First-principles data

[DFT-PBEsol] hexagonal ZrTiN2 (11-20) surface (space group P-6m2, No. 187), 9.2 Å film: work function = 3.04 eV
[DFT-PBEsol] Au3In, (100)-cut slab, about 7 Å thick: work function = 4.88 eV